Calculated properties

Task: estimate the r2SCAN meta-GGA result for a (100) thin film of Ta₂Zr₃C₅ (slab thickness ca. 14 Å, Miller indices {211} referred to the underlying cubic lattice).
Answer: DOS near EF (about ±0.2 eV) 0.383 states/eV per atom

Task: estimate the r2SCAN meta-GGA result for the (11-20) facet of rhombohedral HfBaAs₂ in R-3m, #166 (thickness t = 6.0 Å).
Answer: DOS near EF (about ±0.2 eV) 0.529 states/eV per atom

Q: What does optB88-vdW give for a (010) film of HfAuN (about 10 Å thick (on the ordered crystal's own axes), with Cu for the outermost Au) (remark: doubtful)?
A: The DOS near EF (about ±0.2 eV) is 0.338 states/eV per atom.

Q: What does MS0 give for the (001) facet of tetragonal Nb₅Se₄ in I4/m, #87 (thickness t = 6.8 Å)?
A: The DOS near EF (about ±0.2 eV) is 0.512 states/eV per atom.